HSE12s run on NiPdGaAl (F-43m, No. 216) finished: N(E) within ~0.2 eV of EF = 0.272 states/eV per atom, mean Fermi speed = 11.66 10⁵ m/s
HSE06 run on HfPdAgAl (F-43m), at 10 GPa finished: minimum optical phonon frequency ω_min at the Γ point (imaginary modes negative) = 117.0 cm^-1